Simulation summary

Formula & Case & Method & Remark & Result \\
\hline
initially bare NiSi(010), in the setting Pnma, whose b is the shortest axis, after adsorbing 10.6 S per nm² & 1.13 nm² cell & r2SCAN+rVV10 & a rebuilt layer, which a real surface needn't reach; from a provisional projection; the starting surface has a lower form & mean ICOHP of the intact back bonds to Ni, Si before the modification (surface Si bonded to 1 S of the added atoms) -2.53 eV; mean ICOHP of the intact back bonds to Ni, Si after the modification (surface Si bonded to 1 S of the added atoms) -2.28 eV \\
amorphous multicomponent oxide with In, Ga and Zn cations in a mole ratio of 3:2:1 & O atom (bonded to 1 In and 2 Ga; 3.54 Å from the defect) at interstitial H (charge +1; as a hydroxyl; nearest metals Ga at 2.4 Å, In at 2.6 Å, Ga at 2.7 Å, Ga at 3.1 Å and Ga at 3.2 Å) & HSE06 on r2SCAN geometries & such values missed their lab check; a learned potential made the glass; includes a lasting rearrangement of the glass & quadrupole coupling C_Q of ¹⁷O 5.68 MHz \\